Calculated properties

When Cd3Be3S5Se (P3m1) (+2% uniaxial strain along [0001], other dimensions held) is calculated with GLLB-SC, the theoretical electronic band gap is 2.79 eV.
When CoNi3Ge4 (#6) (-3.6% biaxial strain in the (001) plane) is calculated with PBE, the theoretical electronic band gap is 0.00 eV.